Calculated properties

Calculations on GaZrSc₂N [#123] with DFT (PBEsol) yield a formation energy of -1.18 eV/atom.